Computed values

compound & symmetry & theory & result \\
\hline
orthorhombic Ca1 Mg3 Pd1 & Pnma & r2SCAN & unscreened free-carrier plasma energy ħω_p 4.53 eV; minimum unscreened plasma energy over polarizations 4.01 eV; lowest-energy plasmon 9.96 eV; plasmonic quality factor −ε1/ε2 at 633 nm 2.7; percentage of solar radiation absorbed by an opaque slab 18 %; visible transmittance T_vis at a film thickness of 10 nm 47 % \\
monoclinic As2 Se3 Si1 Y6 & C2/m & r2SCAN & unscreened free-carrier plasma energy ħω_p 4.12 eV; minimum unscreened plasma energy over polarizations 3.93 eV; lowest-energy plasmon 16.56 eV; percentage of solar radiation absorbed by an opaque slab 62 %; visible transmittance T_vis at a film thickness of 10 nm 55 %; hyperbolic bandwidth 0.00 eV \\
triclinic O1 Zn1 Zr6 & P-1 & r2SCAN & unscreened free-carrier plasma energy ħω_p 2.43 eV; minimum unscreened plasma energy over polarizations 2.11 eV; lowest-energy plasmon 15.77 eV; percentage of solar radiation absorbed by an opaque slab 42 %; visible transmittance T_vis at a film thickness of 10 nm 20 %; hyperbolic bandwidth 0.00 eV \\
tetragonal In10 La2 Ni1 & I4/mmm & r2SCAN & unscreened free-carrier plasma energy ħω_p 3.48 eV; minimum unscreened plasma energy over polarizations 1.66 eV; lowest-energy plasmon 11.75 eV; plasmonic quality factor −ε1/ε2 at 633 nm 0.23; percentage of solar radiation absorbed by an opaque slab 36 %; visible transmittance T_vis at a film thickness of 10 nm 17 % \\
monoclinic Nb1 Pd2 Pt2 & C2/m & r2SCAN & unscreened free-carrier plasma energy ħω_p 3.75 eV; minimum unscreened plasma energy over polarizations 3.54 eV; percentage of solar radiation absorbed by an opaque slab 38 %; visible transmittance T_vis at a film thickness of 10 nm 11 %; hyperbolic bandwidth 0.00 eV; average imaginary part of the interband relative permittivity (800–2500 nm) 48 \\
orthorhombic Mn1 O4 Rh1 & Cmmm & r2SCAN+U & unscreened free-carrier plasma energy ħω_p 1.55 eV; minimum unscreened plasma energy over polarizations 1.20 eV; lowest-energy plasmon 0.96 eV; width of the transparent region above the plasmon frequency 0.00 eV; percentage of solar radiation absorbed by an opaque slab 66 %; visible transmittance T_vis at a film thickness of 10 nm 42 % \\
orthorhombic Bi1 Se2 Y4 & Cmcm & r2SCAN+rVV10 & unscreened free-carrier plasma energy ħω_p 2.09 eV; minimum unscreened plasma energy over polarizations 1.80 eV; lowest-energy plasmon 14.93 eV; plasmonic quality factor −ε1/ε2 at 633 nm 0.00; percentage of solar radiation absorbed by an opaque slab 52 %; visible transmittance T_vis at a film thickness of 10 nm 42 % \\
Sc8CAs3Se4 & R-3m & r2SCAN & unscreened free-carrier plasma energy ħω_p 3.70 eV; minimum unscreened plasma energy over polarizations 3.37 eV; lowest-energy plasmon 18.10 eV; percentage of solar radiation absorbed by an opaque slab 63 %; visible transmittance T_vis at a film thickness of 10 nm 43 %; hyperbolic bandwidth 0.00 eV \\
tetragonal Ag3 Mg1 & I4/mmm & r2SCAN & unscreened free-carrier plasma energy ħω_p 8.85 eV; minimum unscreened plasma energy over polarizations 8.76 eV; lowest-energy plasmon 7.26 eV; plasmonic quality factor −ε1/ε2 at 633 nm 9.3; percentage of solar radiation absorbed by an opaque slab 12 %; visible transmittance T_vis at a film thickness of 10 nm 60 % \\
tetragonal Au3 Ca2 Ga4 Ir1 & P-4m2 & r2SCAN & unscreened free-carrier plasma energy ħω_p 4.67 eV; minimum unscreened plasma energy over polarizations 3.16 eV; lowest-energy plasmon 12.35 eV; plasmonic quality factor −ε1/ε2 at 633 nm 0.61; percentage of solar radiation absorbed by an opaque slab 34 %; visible transmittance T_vis at a film thickness of 10 nm 29 % \\
cubic Ca1 Mg2 & Fd-3m & r2SCAN & unscreened free-carrier plasma energy ħω_p 5.25 eV; lowest-energy plasmon 9.99 eV; plasmonic quality factor −ε1/ε2 at 633 nm 3.2; percentage of solar radiation absorbed by an opaque slab 19 %; visible transmittance T_vis at a film thickness of 10 nm 53 %; average imaginary part of the interband relative permittivity (800–2500 nm) 37 \\
orthorhombic Ca2 In3 La1 & Cmmm & r2SCAN & unscreened free-carrier plasma energy ħω_p 3.63 eV; minimum unscreened plasma energy over polarizations 3.50 eV; lowest-energy plasmon 11.45 eV; plasmonic quality factor −ε1/ε2 at 633 nm 0.32; percentage of solar radiation absorbed by an opaque slab 38 %; visible transmittance T_vis at a film thickness of 10 nm 25 % \\
tetragonal Al1 Cu7 La2 & P-4m2 & r2SCAN & unscreened free-carrier plasma energy ħω_p 4.53 eV; minimum unscreened plasma energy over polarizations 3.22 eV; lowest-energy plasmon 12.03 eV; plasmonic quality factor −ε1/ε2 at 633 nm 0.76; percentage of solar radiation absorbed by an opaque slab 31 %; visible transmittance T_vis at a film thickness of 10 nm 33 % \\
tetragonal Ca1 Ge2 Ir4 & P4_2/mnm & r2SCAN & unscreened free-carrier plasma energy ħω_p 3.26 eV; minimum unscreened plasma energy over polarizations 3.06 eV; lowest-energy plasmon 16.24 eV; percentage of solar radiation absorbed by an opaque slab 47 %; visible transmittance T_vis at a film thickness of 10 nm 19 %; hyperbolic bandwidth 0.00 eV \\
ScZn2 & P63/mmc & r2SCAN & unscreened free-carrier plasma energy ħω_p 3.30 eV; minimum unscreened plasma energy over polarizations 2.82 eV; lowest-energy plasmon 13.96 eV; plasmonic quality factor −ε1/ε2 at 633 nm 0.42; percentage of solar radiation absorbed by an opaque slab 38 %; visible transmittance T_vis at a film thickness of 10 nm 33 % \\
hexagonal Pd1 Sr1 & P6_3/mmc & r2SCAN & unscreened free-carrier plasma energy ħω_p 3.16 eV; minimum unscreened plasma energy over polarizations 2.51 eV; lowest-energy plasmon 5.99 eV; percentage of solar radiation absorbed by an opaque slab 51 %; visible transmittance T_vis at a film thickness of 10 nm 44 %; hyperbolic bandwidth 0.00 eV \\
monoclinic Al1 Au1 Pd4 & C2/m & r2SCAN & unscreened free-carrier plasma energy ħω_p 5.27 eV; minimum unscreened plasma energy over polarizations 4.86 eV; plasmonic quality factor −ε1/ε2 at 633 nm 0.52; percentage of solar radiation absorbed by an opaque slab 34 %; visible transmittance T_vis at a film thickness of 10 nm 29 %; hyperbolic bandwidth 0.00 eV \\
DyFeSi & P4/nmm & r2SCAN & unscreened free-carrier plasma energy ħω_p 2.10 eV; lowest-energy plasmon 16.20 eV; percentage of solar radiation absorbed by an opaque slab 48 %; visible transmittance T_vis at a film thickness of 10 nm 35 %; average imaginary part of the interband relative permittivity (800–2500 nm) 31 \\
ScNi4Cd & F-43m & r2SCAN & unscreened free-carrier plasma energy ħω_p 3.84 eV; lowest-energy plasmon 7.97 eV; plasmonic quality factor −ε1/ε2 at 633 nm 0.73; percentage of solar radiation absorbed by an opaque slab 36 %; visible transmittance T_vis at a film thickness of 10 nm 31 %; average imaginary part of the interband relative permittivity (800–2500 nm) 57 \\
cubic Ba1 Ga1 Sr1 Zn1 & F-43m & r2SCAN & unscreened free-carrier plasma energy ħω_p 4.26 eV; lowest-energy plasmon 9.32 eV; plasmonic quality factor −ε1/ε2 at 633 nm 0.43; percentage of solar radiation absorbed by an opaque slab 36 %; visible transmittance T_vis at a film thickness of 10 nm 29 %; average imaginary part of the interband relative permittivity (800–2500 nm) 30 \\
hexagonal Al1 Cu1 Ti1 & P-62m & r2SCAN & unscreened free-carrier plasma energy ħω_p 2.41 eV; minimum unscreened plasma energy over polarizations 2.27 eV; lowest-energy plasmon 16.09 eV; plasmonic quality factor −ε1/ε2 at 633 nm 0.00; percentage of solar radiation absorbed by an opaque slab 44 %; visible transmittance T_vis at a film thickness of 10 nm 22 % \\
tetragonal Au5 Mg1 Te1 & P4/mmm & r2SCAN & unscreened free-carrier plasma energy ħω_p 6.50 eV; minimum unscreened plasma energy over polarizations 6.17 eV; plasmonic quality factor −ε1/ε2 at 633 nm 0.67; percentage of solar radiation absorbed by an opaque slab 28 %; visible transmittance T_vis at a film thickness of 10 nm 29 %; hyperbolic bandwidth 0.00 eV \\
tetragonal Fe1 Ni2 Rh5 & I4/mmm & r2SCAN & unscreened free-carrier plasma energy ħω_p 5.20 eV; minimum unscreened plasma energy over polarizations 4.81 eV; lowest-energy plasmon 8.75 eV; plasmonic quality factor −ε1/ε2 at 633 nm 0.68; percentage of solar radiation absorbed by an opaque slab 24 %; visible transmittance T_vis at a film thickness of 10 nm 12 % \\
hexagonal In1 Pt2 Y1 & P6_3/mmc & r2SCAN & unscreened free-carrier plasma energy ħω_p 4.78 eV; minimum unscreened plasma energy over polarizations 4.16 eV; lowest-energy plasmon 12.33 eV; plasmonic quality factor −ε1/ε2 at 633 nm 0.29; percentage of solar radiation absorbed by an opaque slab 40 %; visible transmittance T_vis at a film thickness of 10 nm 34 % \\